{"compound": "LaPtAuSi2", "space_group": "P4/nmm", "system": "(100) surface, 10.8 Å film", "method": "HISS+SOC", "remark": "doubtful: it includes the strain energy of another functional's geometry", "surface energy [J/m2]": 1.50}